Computed values

Compound & Symmetry & Method & Lattice constant a [Å] & Lattice constant c [Å] \\
\hline
MgNiSi₃ & No. 107 & DFT (r2SCAN) & 3.814 & 10.17 \\